First-principles data

Task: estimate the HSE06 result for a neutral interstitial O atom (O$_{\mathrm{i}}$) in ScTeS (space group Cmcm, #63) (36-atom cell, from the pure elements) (remark: doubtful: it includes the strain energy of another functional's geometry).
Answer: formation energy -2.28 eV

Q: What does PBEsol give for a neutral interstitial B atom (B$_{\mathrm{i}}$) in Ba$_{2}$Mg$_{4}$In$_{3}$Ga (space group P$\bar{4}$m2, #115) (30-atom cell, from the pure elements) (remark: doubtful: it relaxed to a cell whose proportions differ from the given one's by over 8%)?
A: The formation energy is 1.47 eV.

Task: estimate the r2SCAN result for a neutral interstitial O atom (O$_{\mathrm{i}}$) in Ni$_{2}$CuAl$_{3}$ (space group P2$_{1}$/m, #11) (24-atom cell, from the pure elements).
Answer: formation energy -0.85 eV

Task: estimate the rVV10 result for neutral antisite S on the Pt sublattice (S$_{\mathrm{Pt}}$) (next to 6 Se) in SnPt$_{2}$S$_{2}$Se$_{4}$ (space group P3m1, #156) (36-atom cell, from the pure elements).
Answer: formation energy 1.82 eV

Task: estimate the optPBE-vdW result for a neutral Ag interstitial (Ag$_{\mathrm{i}}$) in CaPd$_{2}$Ag$_{4}$ (space group I4/mmm, #139) (28-atom cell, from the pure elements).
Answer: formation energy 2.45 eV

Task: estimate the rev-vdW-DF2 result for neutral antisite Cu on the Rh sublattice (Cu$_{\mathrm{Rh}}$) in RhCu (space group P4/nmm, #129) (32-atom cell, Rh-rich) (remark: doubtful: it includes the strain energy of another functional's geometry).
Answer: formation energy -0.02 eV

Task: estimate the PBEsol result for a neutral S-on-Se antisite (next to 3 Pb and 3 Sn) in Pb3Sn2S3Se2 (space group Cm) (30-atom cell, from the pure elements).
Answer: formation energy -0.01 eV

Task: estimate the r2SCAN result for a neutral vacancy on the Sr sublattice (V$_{\mathrm{Sr}}$) in Sr$_{4}$TaTi$_{3}$O$_{12}$ (space group Im$\bar{3}$m, #229) (40-atom cell, from the pure elements).
Answer: formation energy 3.89 eV

Task: estimate the BEEF-vdW result for a neutral vacancy on the Te sublattice (V$_{\mathrm{Te}}$) (site 1 of 5) in Sb$_{6}$STe$_{8}$ (space group Cm, #8) (30-atom cell, from the pure elements) (remark: doubtful: it includes the strain energy of another functional's geometry).
Answer: formation energy 1.10 eV

Task: estimate the r2SCAN result for a neutral I-on-Pb antisite (8-fold site) in Pb4F7I (space group Cmcm) (24-atom cell, from the pure elements) (remark: doubtful: the cell's symmetry or starting geometry may have kept it from a lower structure).
Answer: formation energy 6.27 eV

Task: estimate the r2SCAN+D3(BJ) result for a neutral vacancy on the In sublattice (V$_{\mathrm{In}}$) (site 2 of 4) in In$_{7}$AlSb$_{8}$ (space group Amm2, #38) (32-atom cell, from the pure elements).
Answer: formation energy 2.65 eV

Q: What does r2SCAN give for a neutral vacancy on the Sb sublattice (V$_{\mathrm{Sb}}$) (3-fold site) in Ba$_{3}$Sc$_{2}$Sb$_{4}$ (space group C2/m, #12) (36-atom cell, from the pure elements)?
A: The formation energy is 3.85 eV.

Task: estimate the r2SCAN result for a neutral K interstitial in KMnSbCl6 (space group P312) (27-atom cell, from the pure elements).
Answer: formation energy -1.00 eV

Q: What does r2SCAN give for a neutral interstitial O atom (O$_{\mathrm{i}}$) in Ag$_{14}$GaGe (space group Amm2, #38) (32-atom cell, from the pure elements)?
A: The formation energy is -1.24 eV.

Task: estimate the r2SCAN result for a neutral Ca vacancy (site 2 of 2) in SrCa2YSe4 (space group P2/m) (32-atom cell, from the pure elements).
Answer: formation energy 1.98 eV

Task: estimate the AM05 result for a neutral vacancy on the Rb sublattice (V$_{\mathrm{Rb}}$) in Rb$_{3}$NbSeTe$_{3}$ (space group R3m, #160) (32-atom cell, from the pure elements) (remark: doubtful: it includes the strain energy of another functional's geometry).
Answer: formation energy 2.72 eV

Task: estimate the HSE06 result for a neutral vacancy on the Sb sublattice (V$_{\mathrm{Sb}}$) (site 7 of 8) in Ga$_{5}$Al$_{3}$Sb$_{8}$ (space group Cm, #8) (48-atom cell, from the pure elements) (remark: doubtful: it includes the strain energy of another functional's geometry).
Answer: formation energy 3.72 eV

Task: estimate the HSE06 result for a neutral Zn vacancy (site 3 of 3) in Cd4Zn3Te7 (space group Imm2) (28-atom cell, from the pure elements) (remark: doubtful: it includes the strain energy of another functional's geometry).
Answer: formation energy 3.29 eV

Q: What does PBEsol give for a neutral vacancy on the Pt sublattice (V$_{\mathrm{Pt}}$) (site 1 of 4) in Pt$_{9}$ZnIn$_{2}$ (space group P4/mmm, #123) (24-atom cell, from the pure elements)?
A: The formation energy is 1.90 eV.

Q: What does TM give for a neutral Te interstitial (Te$_{\mathrm{i}}$) in Y$_{2}$TeS (space group P6$_{3}$/mmc, #194) (32-atom cell, from the pure elements) (remark: doubtful: it includes the strain energy of another functional's geometry)?
A: The formation energy is 3.21 eV.

Q: What does PBEsol give for a neutral Fe vacancy (site 1 of 2) in 6H-BaFeO3 (space group P63/mmc) (30-atom cell, from the pure elements)?
A: The formation energy is 4.10 eV.

Q: What does PET-MAD-S 1.6 (machine-learned potential) give for a neutral vacancy on the Ga sublattice (V$_{\mathrm{Ga}}$) in In$_{9}$Ga$_{2}$Sn (space group Pmmm, #47) (24-atom cell, from the pure elements) (remark: doubtful: it relaxed to a cell whose proportions differ from the given one's by over 8%)?
A: The formation energy is -0.10 eV.

Task: estimate the PBEsol result for a neutral C vacancy (next to 1 Nb and 5 Zr) in Zr3NbC4 (space group Cmmm) (32-atom cell, from the pure elements).
Answer: formation energy 0.95 eV

Q: What does mBEEF give for a neutral vacancy on the O sublattice (V$_{\mathrm{O}}$) (site 8 of 8) in BiTeO$_{4}$ (space group Cc, #9) (24-atom cell, from the pure elements) (remark: doubtful: it includes the strain energy of another functional's geometry)?
A: The formation energy is 2.03 eV.

Q: What does MS-PBEl give for a neutral vacancy on the Nb sublattice (V$_{\mathrm{Nb}}$) in TiNb$_{2}$Ge$_{2}$ (space group P4/mbm, #127) (30-atom cell, from the pure elements) (remark: doubtful: it includes the strain energy of another functional's geometry)?
A: The formation energy is 2.66 eV.

Q: What does PBEsol give for a neutral Ag interstitial (Ag$_{\mathrm{i}}$) in Au$_{8}$AgIn$_{2}$ (space group Immm, #71) (33-atom cell, from the pure elements)?
A: The formation energy is 0.06 eV.

Task: estimate the optB88-vdW result for a neutral vacancy on the Ti sublattice (V$_{\mathrm{Ti}}$) (11-fold site) in Ti$_{6}$AlAs$_{2}$ (space group P31m, #157) (27-atom cell, from the pure elements) (remark: doubtful: it includes the strain energy of another functional's geometry).
Answer: formation energy 0.78 eV

Q: What does mBEEF give for a neutral vacancy on the As sublattice (V$_{\mathrm{As}}$) in BaPd$_{2}$PAs (space group I4/mmm, #139) (30-atom cell, from the pure elements) (remark: doubtful: it includes the strain energy of another functional's geometry)?
A: The formation energy is 1.76 eV.

Q: What does MACE-MPA-0 (machine-learned potential) give for a neutral Ga vacancy (site 2 of 6) in Ga8N7P (space group Cm) (32-atom cell, from the pure elements)?
A: The formation energy is 2.94 eV.

Q: What does MS-PBEl give for a neutral vacancy on the Cs sublattice (V$_{\mathrm{Cs}}$) (17-fold site) in CsSiTe$_{3}$ (space group Cc, #9) (40-atom cell, from the pure elements) (remark: doubtful: it includes the strain energy of another functional's geometry)?
A: The formation energy is 2.84 eV.

Q: What does PBEsol give for a neutral vacancy on the Ba sublattice (V$_{\mathrm{Ba}}$) in Na$_{3}$Ba$_{3}$PBi$_{2}$ (space group P31m, #157) (27-atom cell, from the pure elements)?
A: The formation energy is 3.47 eV.

Q: What does WC give for neutral antisite Nb on the Sn sublattice (Nb$_{\mathrm{Sn}}$) in K$_{2}$NbSnO$_{6}$ (space group Fm$\bar{3}$m, #225) (40-atom cell, from the pure elements) (remark: doubtful: it includes the strain energy of another functional's geometry)?
A: The formation energy is -6.06 eV.